Relaxed structures from a DFT study of the aqueous cleavage of the Si-O bond of Si(SiH3)3-OH (a cluster model of silicon) by OH⁻; 3 further explicit waters

They can include metastable forms and fragments. Learned potentials proposed many of the starting structures.

The reactants' complex (17 H, 5 O and 4 Si atoms, charge -1, singlet), relaxed in B3LYP-D4 in a continuum of water:
26
pbc="F F F"
Si -0.803 -2.57 1.441
Si 0.155 -1.024 -0.065
Si 2.478 -1.439 -0.029
Si -0.591 -1.674 -2.209
O -0.217 0.515 0.291
O 1.71 2.214 0.858
O -1.829 0.964 2.347
O -1.363 2.027 -1.531
O 0.508 4.039 -0.913
H -0.443 -3.966 1.062
H -2.291 -2.483 1.458
H -0.334 -2.355 2.84
H 3.213 -0.582 -1.002
H 2.765 -2.859 -0.381
H 3.071 -1.186 1.315
H -0.241 -3.098 -2.479
H 0.023 -0.852 -3.29
H -2.07 -1.545 -2.345
H 0.999 3.502 -0.252
H 1.638 2.421 1.801
H -1.234 0.788 1.561
H -2.682 0.579 2.1
H -0.96 1.425 -0.831
H -2.271 2.186 -1.235
H 0.981 1.543 0.681
H -0.211 3.429 -1.195

The products' complex (17 H, 5 O and 4 Si atoms, charge -1, singlet), relaxed in B3LYP-D4 in a continuum of water:
26
pbc="F F F"
Si -2.797 0.208 -0.615
Si -0.818 -0.298 0.569
Si -0.708 -2.654 0.689
Si -1.176 0.443 2.783
O 2.424 0.352 -3.374
O 0.503 0.358 -0.107
O 1.964 2.01 1.365
O 2.409 -1.204 -1.026
O 0.254 1.785 -2.303
H -2.75 -0.29 -2.019
H -3.051 1.676 -0.676
H -3.979 -0.421 0.042
H 0.454 -3.115 1.5
H -1.94 -3.206 1.323
H -0.582 -3.279 -0.658
H -1.392 1.916 2.854
H -2.383 -0.211 3.367
H -0.023 0.122 3.671
H 2.53 -0.241 -2.597
H 1.682 0.937 -3.101
H 2.342 1.467 2.072
H 1.419 1.371 0.819
H 3.174 -1.089 -0.442
H 1.69 -0.62 -0.633
H 0.422 2.709 -2.065
H 0.33 1.275 -1.438
